Simulation summary

DFT (r2SCAN) predicts that La2Mg4NiCu in Amm2 has a resistivity–mean free path product along the worst axis of 37.4 ×10⁻¹⁶ Ω m².
DFT (r2SCAN) predicts that ordered ZnIn0.5Ga2.5 in Immm has a resistivity–mean free path product along the worst axis of 12.4 ×10⁻¹⁶ Ω m².